DFT results

At the GGA-PBEsol level, orthorhombic ordered Al₁.₅Ga₀.₅NAs in Cmm2 shows a ΔE_f of -0.48 eV atom⁻¹.
At the GGA-PBEsol level, orthorhombic Ga₂AlCo₄Ge in Pmmm shows a magnetic moment of 0.20 μB per atom.